Simulation summary

adsorbate-free Co(0001), surface Co atom (bonded to H and 9 Co, and to S of the adsorbate; 0.1 Å above the adsorbate-free surface's top heavy atom) beside reacted BuSH (split into C4H9S (on Co) and H (on Co)), coverage 1.19 per nm² by PBEsol ΔSCF on r2SCAN+rVV10 geometries (remark: its lab check passed, but had no case like this; other products may be lower; about the mean of a spin-split line) -> Co 2p3/2 core-level shift with respect to the substrate line -0.13 eV
bare CoSi2(111), ending in a Si-Co-Si trilayer, surface Co atom (bonded to 7 Si, and to Si of the adsorbate; 0.4 Å below the adsorbate-free surface's top heavy atom) beside reacted SiMe2Cl2 (split into C2H6ClSi (on Co) and Cl (on Co and Si)), coverage 0.91 per nm² by PBEsol ΔSCF on r2SCAN+rVV10 geometries (remark: its lab check passed, but had no case like this; other products may be lower) -> Co 2p3/2 core-level shift with respect to the substrate line 0.01 eV